Simulation summary

## Ca3YCuSi7 (P-6m2, No. 187)
r2SCAN meta-GGA results
volume: 20 Å³ per atom

## KCoO2 (Pbca), temperature: 300
Boltzmann equation in r2SCAN+U+rVV10 results
remark: without scattering by spins
mean lattice thermal conductivity in r2SCAN+U with dispersion forces at 300 K: 1.53 W/(m K)

## Ba2MgAsP (Cmc21), (011) surface
r2SCAN+rVV10 results
surface energy: 0.7 J/m²

## KHf4N5 (R-3m)
r2SCAN meta-GGA results
bulk modulus: 179 GPa

## LiGa2Ge2 (I-42d, No. 122)
r2SCAN with the coupling to phonons results
Sommerfeld coefficient γ in r2SCAN: 6.00 mJ/(mol K²)

## Cs6MnHfO6 (P21, No. 4)
r2SCAN+U results
remark: the magnetic order is undecided
magnetic moment: 0.0 μB per atom

## Mg4VO5 (P63/mmc, No. 194), (10-10) face
r2SCAN+U results
surface energy: 2.9 J/m²

## Sr4Ca5MgTe10 (R-3m)
r2SCAN meta-GGA results
formation energy: -1.9 eV per atom

## LiRu2Os3B9 (P-62m, No. 189)
r2SCAN meta-GGA results
volume: 10 Å³ per atom

## Ag2CdGeSe4 (I-4, No. 82), temperature: 300
Boltzmann equation in PET-MAD, on a structure that the potential relaxed and DFT didn't results
mean lattice thermal conductivity at 300 K by the Boltzmann equation in a learned potential: 0.49 W/(m K)
lattice thermal conductivity in its best direction at 300 K by the Boltzmann equation in a learned potential: 0.51 W/(m K)
lattice thermal conductivity in its worst direction at 300 K by the Boltzmann equation in a learned potential: 0.46 W/(m K)
ratio of the best direction's lattice thermal conductivity to the worst's at 300 K by the Boltzmann equation in a learned potential: 1.10
mean lattice thermal conductivity with one isotope of each element at 300 K by the Boltzmann equation in a learned potential: 0.50 W/(m K)
mean width of the phonons, as a share of their frequency, at 300 K by the Boltzmann equation in a learned potential: 7.68 %

## Ag3CuZnBeSi2Se7S (P1, No. 1)
r2SCAN meta-GGA results
formation energy: -0.5 eV per atom

## GeOF2 (Pna21)
r2SCAN+rVV10, harmonic results
remark: relaxed again to a b axis 9% shorter than its try's
lowest optical phonon at Γ (negative if imaginary) by r2SCAN: 25 cm⁻¹
highest phonon at Γ without the LO shift by r2SCAN: 957 cm⁻¹
lowest phonon among the waves that double the cell (negative if imaginary) by r2SCAN: 18 cm⁻¹
most imaginary phonon (negative, or 0 if there is none) by r2SCAN: 0 cm⁻¹
top of the phonon spectrum by r2SCAN: 986 cm⁻¹
mean phonon frequency by r2SCAN: 357 cm⁻¹

## TmInN2 (R-3m, No. 166)
r2SCAN+rVV10 results
formation energy: -1.1 eV per atom

## Re3CoIr (Cmcm), gap: HSE06, wavelength: 365, period: 100, width: 30, height: 150
Meep, on r2SCAN results
wire-grid extinction ratio at 365 nm: 44.2 dB
wire-grid transmittance at 365 nm: 63 %

## Be2Ge (Fm-3m)
r2SCAN meta-GGA results
magnetic moment: 0.0 μB per atom

## ZnBeIn4S8 (F-43m, No. 216)
r2SCAN meta-GGA results
bulk modulus: 80 GPa

## KNa2CaFe2(PO4)3 (C2/c, No. 15)
r2SCAN+U results
formation energy: -2.5 eV per atom

## Hg3ZnAu8O16 (C2, No. 5)
DD-RSH-CAM with spin-orbit coupling results
computed band gap: 2.9 eV

## ZnAl3SiN5 (P1, No. 1), temperature: 300, grain: 20
Boltzmann equation in r2SCAN results
mean lattice thermal conductivity at 300 K by the Boltzmann equation in r2SCAN: 63.77 W/(m K)
lattice thermal conductivity in its worst direction at 300 K by the Boltzmann equation in r2SCAN: 61.28 W/(m K)
ratio of the best direction's lattice thermal conductivity to the worst's at 300 K by the Boltzmann equation in r2SCAN: 1.10
mean width of the phonons, as a share of their frequency, at 300 K by the Boltzmann equation in r2SCAN: 0.36 %
share of the lattice thermal conductivity that is tunnelling between modes at 300 K by the Boltzmann equation in r2SCAN: 0.20 %
mean lattice thermal conductivity in r2SCAN at 300 K in grains of 20 nm: 9.6 W/(m K)

## Sc2Al4C5 (R-3m, No. 166)
r2SCAN meta-GGA results
remark: the magnetic order is undecided
magnetic moment: 0.0 μB per atom

## CdGa3SnP5 (P1, No. 1)
HSE06 hybrid DFT results
computed least direct gap: 1.99 eV

## ZnInNS (Pmn21, No. 31), temperature: 300, grain: 20
r2SCAN+rVV10 results
lattice thermal conductivity in its best direction at 300 K by the Boltzmann equation in r2SCAN: 32.37 W/(m K)
mean lattice thermal conductivity with one isotope of each element at 300 K by the Boltzmann equation in r2SCAN: 28.87 W/(m K)
share of the heat-carrying phonons' scattering that is by four-phonon collisions at 300 K by the Boltzmann equation in r2SCAN: 11.3 %
free path beyond which half of the heat is carried at 300 K by the Boltzmann equation in r2SCAN: 226.4 nm
lattice thermal conductivity along a at 300 K by the Boltzmann equation in r2SCAN: 32.37 W/(m K)
lattice thermal conductivity along b at 300 K by the Boltzmann equation in r2SCAN: 23.48 W/(m K)

## Zr2GeO6 (Pbcn, No. 60)
r2SCAN meta-GGA results
volume: 11 Å³ per atom

## MgAl2TiN4 (Pmn21)
r2SCAN meta-GGA results
magnetic moment: 0.0 μB per atom